| Compound | System | Method | Remark | log10 of the relative uptake rate on Mo(110) versus SiO2 at 150 °C |
|---|---|---|---|---|
| clean Mo(110) surface versus an a-SiO2 surface with 4.1 OH groups per nm² | initial uptake of HfCl4 after the inhibitor butylphosphonic acid (100 Pa; a full layer wherever it stays), at 10 Pa precursor | transition-state theory on r2SCAN+rVV10 (no better than guessing on published processes) | this method missed its lab check on sticking probabilities; first steps on ideal surfaces, not a film's selectivity; one patch of a glass that a learned potential made; the slab has a lower form; this approach missed its lab check on selectivity; uptake on Mo(110) is rough; uptake on SiO2 may be too high | -18.2 |